Computed values

When TaAu3 (space group P4/mmm) is calculated with vdW-DF3-opt2, the E<sub>form</sub> is -0.09 eV atom⁻¹.

When ScAlPAs (space group R3m) is calculated with MACE-MPA-0+D3(BJ) (machine-learned potential), the E<sub>form</sub> is -0.64 eV atom⁻¹.

We ran AM05 on K<sub>2</sub>HfCl<sub>4</sub>Br<sub>2</sub> (space group I4/m) (remark: doubtful: it includes the strain energy of another functional's geometry) and found that its E<sub>form</sub> is -1.84 eV atom⁻¹.

We ran MS-B86bl on Ti<sub>2</sub>W<sub>2</sub>C<sub>3</sub> (space group I4/mmm) (remark: doubtful: it includes the strain energy of another functional's geometry) and found that its E<sub>form</sub> is -0.35 eV atom⁻¹.

When TaMn<sub>4</sub>Ru (space group F-43m) is calculated with DFT-PBEsol, the E<sub>form</sub> is -0.16 eV atom⁻¹.

When MoGeSi (space group I4mm) is calculated with PET-OMAD-S (machine-learned potential), the E<sub>form</sub> is -0.40 eV atom⁻¹.

We ran DFT-HSE06 on Li<sub>2</sub>CdSiSe<sub>3</sub>Te (space group Cm) and found that its E<sub>form</sub> is -0.86 eV atom⁻¹.

We ran AM05 on Ba2IBr3 (space group P-4m2) (remark: doubtful: it includes the strain energy of another functional's geometry) and found that its E<sub>form</sub> is -2.18 eV atom⁻¹.

When NbPdSi (space group Pnma) is calculated with MS1 (remark: doubtful: it includes the strain energy of another functional's geometry), the E<sub>form</sub> is -0.70 eV atom⁻¹.

We ran DFT-PBEsol on Ti<sub>3</sub>W<sub>2</sub>Ru (space group P4/mmm) and found that its E<sub>form</sub> is -0.22 eV atom⁻¹.

When Hf2ZrAl (space group P4/mmm) is calculated with DFT-HSE06 (remark: doubtful: it includes the strain energy of another functional's geometry), the E<sub>form</sub> is -0.23 eV atom⁻¹.

We ran DFT-r2SCAN on AuCuInGaTe2Se2 (space group P1) and found that its E<sub>form</sub> is -0.39 eV atom⁻¹.